Calculated properties

bare Ru(0001), band of the rock of CH3 bonded to C (mixed with the wag of CH2 bonded to C and Zn; the 2nd highest in wavenumber of 4 such; one mode per cell) at the reacting site before the step ZnEt* → Zn* + Et* (earlier: ZnEt2 dissociates at its bond to Et), 1.0 nm² cell / r²SCAN+rVV10 (remark: not checked against measurements) / IR intensity per cell with the field normal to the surface 38 km/mol
OH-covered monoclinic HfO₂(1̄11) (2.3 terminal OH nm⁻², 2.3 bridging OH nm⁻²), band of the antisymmetric Hf-O stretch of O bonded to three Hf and Mo (mixed with the Mo-O stretch of OH bonded to Hf and Mo; the 3rd highest in wavenumber of 3 such; one mode per cell) at the reacting site after the step O-MoF5* + H2O → O-MoF4(OH)* + HF (earlier: MoF6 binds at O-H and loses F as HF), slab model with a cell area of 1.3 nm² / DFT-PBEsol (remark: not checked against measurements; other bonds also changed, which the equation doesn't show; the product may have lower forms; less sure, as it couples to atoms that were held; rough, from few k-points) / integrated IR absorption intensity per cell, summed over both in-plane polarisations 180 km/mol
Ir(111) with no preadsorbed species, band of the antisymmetric deformation of CH3 bonded to Ir (2 modes per cell) at the reacting site before the step Me* + H* → CH4 (earlier: CH4 dissociates at a bond to H), slab model with a cell area of 1.0 nm² / r²SCAN+rVV10 (remark: not checked against measurements) / IR intensity per cell with the field normal to the surface 0.0 km/mol
InGaZnO₄ (amorphous, surface OH: 6.9 nm⁻²), band of the symmetric N-C stretch of CH2 bonded to C and N (mixed with the C-C stretch of CH3 bonded to C; rock of CH3 bonded to C; the higher in wavenumber of 2 such; one mode per cell) at the reacting site before the step O-SiH2(NEt2)* + H2O → O-SiH2(OH)* + HNEt2 (earlier: SiH2(NEt2)2 binds at O-H and loses NEt2 as HNEt2), slab model with a cell area of 1.2 nm² / r²SCAN+rVV10 (remark: not checked against measurements; one small patch, and a learned potential made the glass) / IR intensity per cell with the field normal to the surface 22 km/mol
hydroxylated α-Al2O3(0001), with 15.3 bridging OH per nm², band of the Al-O stretch of OH bonded to two Al (4 modes per cell) at the reacting site after the step O-H* + MoOCl4 → O-MoOCl3* + HCl, 1.4 nm² cell / r²SCAN+rVV10 (remark: not checked against measurements; the product may have lower forms; less sure, as it couples to atoms that were held) / IR intensity per cell with the field normal to the surface 11 km/mol
α-cristobalite SiO₂(101) surface with 4.9 single silanol groups per nm², band of the torsion of OH bonded to Si (the lower in wavenumber of 2 such; one mode per cell) at the reacting site after the step O-H* + SiMe3(NEt2) → O-SiMe2(NEt2)* + CH4, slab model with a cell area of 1.6 nm² / rev-vdW-DF2 (remark: not checked against measurements; the product may have lower forms; less sure, as it couples to atoms that were held) / IR intensity per cell with the field normal to the surface 0.1 km/mol
clean Si(001)-2×1, band of the wag of SiH2 bonded to C and Ge (mixed with the rock of CH3 bonded to Si; Si-C stretch of CH3 bonded to Si; one mode per cell) at the reacting site after the step SiH3CH3(g) → SiH2CH3* + H* (at neighbouring atoms of two dimers in one row (bare Ge and bare Ge)), 2.4 nm² cell / rev-vdW-DF2 (remark: not checked against measurements; the product may have lower forms) / IR intensity per cell with the field normal to the surface 5.9 km/mol
NH₂/NH-terminated β-Si₃N₄(0001) (6.0 NH₂ nm⁻², 6.0 NH nm⁻²), band of the wag of NH2 bonded to Hf and Si (the higher in wavenumber of 2 such; one mode per cell) at the reacting site after the step N-H* + N-Hf(NH2)3* → (N)2Hf(NH2)2* + NH3 (earlier: HfCl4 binds at N-H and loses Cl as HCl, then NH3 replaces the grafted group's Cl with NH2, releasing HCl (three times)), slab model with a cell area of 1.5 nm² / rev-vdW-DF2 (remark: not checked against measurements; the product may have lower forms) / IR intensity per cell with the field normal to the surface 19 km/mol